Computed values

Q: What does DFT (r2SCAN) give for VNi2PdPt (P21/m)?
A: The interband imaginary permittivity ε″ at 0.5 eV is 132, the interband imaginary permittivity ε″ at 0.75 eV is 90, the interband imaginary permittivity ε″ at 1 eV is 64, the interband imaginary permittivity ε″ at 1.25 eV is 52, the interband imaginary permittivity ε″ at 1.5 eV is 49 and the interband imaginary permittivity ε″ at 2 eV is 40.

Task: estimate the DFT (r2SCAN) result for Pt4CuZnAl2 (R-3m, No. 166).
Answer: interband imaginary permittivity ε″ at 0.5 eV 41, interband imaginary permittivity ε″ at 0.75 eV 19, interband imaginary permittivity ε″ at 1 eV 9.0, interband imaginary permittivity ε″ at 1.25 eV 7.6, interband imaginary permittivity ε″ at 1.5 eV 8.5 and interband imaginary permittivity ε″ at 2 eV 9.3

Q: What does DFT (r2SCAN) give for MgIn8Ga2 (Cmmm, No. 65)?
A: The L* (CIELAB colour) is 96, the CIE a* is 0.00, the b* value is 0.00 and the colour coordinate C* (CIELAB) is 0.00.

Q: What does DFT (r2SCAN) give for BaPd2Ge (Pmmn, No. 59)?
A: The R at λ = 450 nm is 35 %, the R at λ = 550 nm is 53 %, the R at λ = 633 nm is 58 % and the R at λ = 650 nm is 59 %.

Q: What does r²SCAN+rVV10 give for Sr6IrCu (C2/m, No. 12)?
A: The 5d orbital population per Ir atom (occupied states) is 9.0, the occupied Ir 5d band centre relative to E_F is -1.86 eV, the 3d orbital population per Cu atom (occupied states) is 9.9 and the occupied Cu 3d band centre relative to E_F is -2.97 eV.

Task: estimate the DFT (r2SCAN) result for Cu5AgZn6 (Cmmm, No. 65).
Answer: interband imaginary permittivity ε″ at 0.5 eV 25, interband imaginary permittivity ε″ at 0.75 eV 5.6, interband imaginary permittivity ε″ at 1 eV 2.2, interband imaginary permittivity ε″ at 1.25 eV 1.1, interband imaginary permittivity ε″ at 1.5 eV 0.60 and interband imaginary permittivity ε″ at 2 eV 2.7

Task: estimate the r²SCAN+rVV10 result for Co2Se2ICl (Pmm2, No. 25).
Answer: mean atomic volume 21.4 Å3/atom

Q: What does DFT (r2SCAN) give for BiRh(SeO3)3 (P2_12_12_1, No. 19)?
A: The energy spacing of the two uppermost valence bands is 0.00 eV.

Q: What does DFT (r2SCAN) give for BaPdPtGa3 (Cmcm, No. 63)?
A: The ⟨q_Bader⟩(Ba) is 1.29 e, the ⟨q_Bader⟩(Pd) is -0.78 e, the ⟨q_Bader⟩(Pt) is -1.43 e and the ⟨q_Bader⟩(Ga) is 0.31 e.

Q: What does DFT (r2SCAN) give for Y4Mg3Ag (P4/mmm)?
A: The interband imaginary permittivity ε″ at 0.5 eV is 50, the interband imaginary permittivity ε″ at 0.75 eV is 28, the interband imaginary permittivity ε″ at 1 eV is 22, the interband imaginary permittivity ε″ at 1.25 eV is 18, the interband imaginary permittivity ε″ at 1.5 eV is 18 and the interband imaginary permittivity ε″ at 2 eV is 15.

Q: What does r²SCAN+rVV10 give for Rb2NpSe3 (C2/m)?
A: The hull distance is 0.0 meV per atom, the cohesive energy per atom is 4.05 eV atom⁻¹, the D_calc is 5.41 g/cc and the formation energy E_f calculated with spin–orbit coupling (SOC) is -1.600 eV atom⁻¹.

Q: What does DFT (r2SCAN) give for Tl2CaPbO6 (R3, No. 146)?
A: The average Bader volume of Tl is 16.8 Å3, the average Bader volume of Ca is 11.8 Å3, the average Bader volume of Pb is 14.3 Å3 and the average Bader volume of O is 14.1 Å3.

Task: estimate the r²SCAN+U result for La3YbCu2O8 (P4mm, No. 99).
Answer: 4f orbital population per Yb atom (occupied states) 13.1, normalized first moment of the occupied Yb 4f projected density of states about the VBM -1.33 eV, 3d orbital population per Cu atom (occupied states) 9.2, normalized first moment of the occupied Cu 3d projected density of states about the VBM -3.99 eV, 2p orbital population per O atom (occupied states) 4.8 and normalized first moment of the occupied O 2p projected density of states about the VBM -1.91 eV

Q: What does DFT (r2SCAN) give for Pt6Cu5As (Immm)?
A: The C44 is 71.8 GPa, the C55 is 93.5 GPa and the C66 is 76.2 GPa.

Task: estimate the r²SCAN+U result for VW4O12 (Fmmm, No. 69).
Answer: calculated band gap including spin-orbit coupling 0.00 eV

Q: What does r²SCAN+rVV10 give for Co(C4H6N8)(N3)2 (P-1)?
A: The 1s orbital population per H atom (occupied states) is 0.6 and the normalized first moment of the occupied H 1s projected density of states about the VBM is -7.43 eV.

Task: estimate the hybrid DFT (HSE06) result for GaAl2Te3 (C2/m, No. 12).
Answer: calculated direct band gap 2.02 eV, calculated band gap including spin-orbit coupling 1.91 eV and calculated lowest direct bandgap including spin-orbit interaction 1.96 eV

Q: What does r²SCAN with spin–orbit coupling give for SrLaPS (R3m, No. 160)?
A: The VB spin splitting is 0.00 meV, the spin splitting of the conduction band is 0.00 meV and the CB spin-splitting coefficient α is 0.09 eV Å.

Q: What does r²SCAN+rVV10 give for CsTlHg2Cl6 (C2/c)?
A: The ⟨q_Bader⟩(Cs) is 0.87 e, the ⟨q_Bader⟩(Tl) is 0.72 e, the ⟨q_Bader⟩(Hg) is 0.91 e and the ⟨q_Bader⟩(Cl) is -0.57 e.

Q: What does r²SCAN+rVV10 give for CH4BaN6O4 (P-1, No. 2)?
A: The electron effective mass m* is 11.00 m0.

Q: What does DFT (r2SCAN) give for SrCaZn2Ga2 (P-3m1, No. 164)?
A: The reflectance trough wavelength is 410 nm and the R_min at the reflectivity dip is 42 %.

Task: estimate the DFT (r2SCAN) result for Sc6Au5Zn (Cmmm, No. 65).
Answer: reflectance trough wavelength 480 nm and R_min at the reflectivity dip 31 %

Q: What does r²SCAN shifted to the HSE06 gap give for dicalcium germanate (Pnma, No. 62)?
A: The direct absorption edge (α = 1 μm⁻¹) is 5.61 eV, the calculated absorption onset energy minus bandgap is 0.14 eV, the direct absorption edge (α = 10 μm⁻¹) is 6.36 eV, the direct optical absorption coefficient α at λ = 589 nm is 0.00 per μm and the ideal solar cell efficiency for a 0.5 μm thick absorber with direct absorption only is 0.0 %.

Q: What does DFT (r2SCAN) give for CoIr2Al3 (P4/mmm, No. 123)?
A: The magnitude of m_s(Co) with SOC is 0.71 Bohr magnetons.